compound & space group & theory & remark & hole mass (harmonic mean over directions) [m_e] \\
\hline
Cs$_{2}$Li$_{3}$At$_{5}$ & C2/m, No. 12 & TASK & - & 1.052 \\
Mg$_{8}$Ta$_{3}$NbO$_{18}$ & P3, No. 143 & r²SCAN & doubtful & 1.386 \\